{"formula": "polar orthorhombic (Pca21) HfO2 with In on 3.12% of the cation sites and Nb on 3.12% of the cation sites", "case": "stress-free, one quasi-random Hf30InNbO64 cell, uniform polarization reversal through the tetragonal structure", "xc": "r2SCAN+rVV10", "remark": "this method missed its lab check; real films switch at far lower fields", "theoretical intrinsic coercivity from the steepest slope of the polarization-reversal path, forward [MV/cm]": 18.4, "intrinsic coercive field from the maximum slope of the switching path, backward [MV/cm]": 17.9}
{"formula": "transition state in the aqueous cleavage of the Si-Cl bond of Si(OH)3-Cl by HF", "case": "3 further explicit waters, etchant at 1 mol/L, direct path with no adduct; at this point: Si-F forms, Si-Cl breaks and 2 H transfers", "xc": "ωB97M-V/SMD//B3LYP-D4", "Wiberg bond index of the Si–Cl bond to the leaving group": 0.72, "net atomic charge of the silicon centre from intrinsic atomic orbitals [e]": 1.78, "net atomic charge of the leaving Cl from IAO population analysis [e]": -0.46, "WBI of the forming Si–F bond": 0.19}
{"formula": "gas-phase reaction ZnMe(NHMe) → ZnMe + NHMe", "xc": "a collision-limit estimate on PBE0-D3(BJ)", "remark": "not checked against measurements", "log10 of the upper limit to the high-pressure-limit rate constant (s⁻¹) at 200 °C": -15.6, "log10 of the upper limit to the high-pressure-limit rate constant (s⁻¹) at 300 °C": -9.8, "log10 of the upper limit to the high-pressure-limit rate constant (s⁻¹) at 400 °C": -5.7}
{"formula": "Si3H8* → SiH3SiHSiH3* + H* on the Ni/Si-terminated NiSi(010) surface (lattice parameters b < a < c)", "xc": "harmonic transition-state theory on rev-vdW-DF2", "remark": "this method missed its lab check on barriers; further bonds break past the saddle", "log10 of the reaction probability per incident gas molecule at 300 °C": 0.0}